Computed values

Compound	System	Functional	Remark	Result
(0001)-oriented α-phase Al2O3 (initially adsorbate-free) with 2 Cl substituted per O removed, at 5.1 O removed per nm²	reaction O(surface) + 2 HCl(g) → 2 Cl(surface) + H2O(g), periodic surface cell, 1.37 nm² in area	HSE06//r²SCAN+rVV10	not checked against measurements; a rebuilt layer, which a real surface needn't reach	mean reaction energy (from zero up to this coverage) -0.75 eV; mean reaction energy (from 2.9 per nm² up to this coverage) 0.06 eV
pristine monoclinic HfO2(-111) slab after swapping 0.8 O atoms per nm² for 2 F atoms each	reaction O(surface) + 2 HF(g) → 2 F(surface) + H2O(g), periodic surface cell, 1.31 nm² in area	RPBE//r²SCAN+rVV10	not checked against measurements	mean reaction energy (from zero up to this coverage) -1.92 eV
Cu(111) + 9.1 F/nm² (adsorbed on the bare surface)	reaction F(g) → F(surface), periodic surface cell, 0.66 nm² in area	RPBE//r²SCAN+rVV10	r2SCAN+rVV10 missed its lab check	mean reaction energy (from zero up to this coverage) -3.32 eV
Al(110) + 6.7 Br/nm² (adsorbed on the bare surface)	reaction HBr(g) → Br(surface) + 1/2 H2(g), periodic surface cell, 0.90 nm² in area	r²SCAN+rVV10	this method missed its lab check	mean reaction energy (from zero up to this coverage) -1.63 eV